{"formula": "H_O in a-InWO (In:W = 5:1)", "case": "avg. over sites", "xc": "HSE06 (relaxed in HSE06)", "remark": "a learned potential made the glass; not checked against measurements", "ΔE_fill per H from H2 gas, empty vacancy q = 0, filled vacancy q = +1, EF at CBM (negative = energetically favourable) [eV]": -0.29}